DFT (PBE) run on rhombohedral ordered Sn0.5Ge0.5 in R-3m finished: heat of formation = 0.10 eV/atom
PET-MAD-S 1.6 (machine-learned potential) run on TaVRe2 in P2/m finished: heat of formation = -0.25 eV/atom